amorphous SiO2 with 4.1 OH per nm², reaction O-H* + Ru(tmm)(CO)3 → O-Ru(CO)3(tmm·H)* (Ru(tmm)(CO)3 = tricarbonyl(trimethylenemethane)ruthenium) at a full inhibitor layer of trimethoxy(propyl)silane (bound by Si(nPr)(OMe)3 + H* → SiC5H13O2* + CH4O; 2.8 per nm²), less one molecule per cell,, 1.45 nm² cell, gas at 10 Pa; transition-state theory on ωB97M-V//r²SCAN+rVV10 (remark: not checked against measurements; an unconfirmed saddle; one patch of a glass that a learned potential made; the slab has a lower form; with estimated vibrations); Arrhenius activation energy of the surface reaction starting from the adsorbed state at 250 °C 1.53 eV; log10 k<sub>fwd</sub> (k<sub>fwd</sub> in s⁻¹, adsorbed reactant) at 250 °C -2.6; log10(k_−1/s⁻¹) for the reverse step at 250 °C 1.7; log10(forward TOF / s⁻¹) at 250 °C, without the back reaction -8.6